Calculated properties

Within r2SCAN+rVV10, Sc4BSe3 (space group R-3m) is found to have a mass per unit volume of 4.67 g/cm3, an energy relative to competing phases of 140 meV per atom, a cohesion energy of 5.39 eV/atom and a density of states at the Fermi level of 0.58 per eV per atom.
Within r2SCAN meta-GGA, Zn2BiNa3O6 (space group C2/m) is found to have an E_form of -1.56 eV/atom.